First-principles data

Ce<sub>2</sub>RuN<sub>4</sub> (I4/mmm, tetragonal)
functional: DFT-r2SCAN
mass density: 8.07 g/cm3
E<sub>hull</sub> (compound itself excluded from the hull): 117 meV atom⁻¹
atomisation energy per atom: 5.78 eV atom⁻¹
electronic DOS g(E<sub>F</sub>): 0.68 per eV per atom